- AuLaPdSn2 (P4/nmm): r2SCAN formation energy from the elements -0.76 eV/atom
- GaGeNi2Zn (P3m1): r2SCAN formation energy from the elements -0.31 eV/atom